DFT results

Formula, Space group, Case, Method, Result
PtSTe, P-3m1, "neutral S-on-Te antisite, 24-atom cell", r2SCAN meta-GGA, DOS near EF (about ±0.4 eV) 0.339 states/eV per atom
AlCuNi6, P4/mmm, "Pd on the Cu site (Pd_Cu), 1/4 substitution", DFT (PBEsol), DOS near EF (about ±0.4 eV) 1.144 states/eV per atom; spin polarization near the Fermi level -32.20 %; net spin magnetisation per cell 8.044 μ_B; maximum spin magnetic moment on a single atom 0.390 μ_B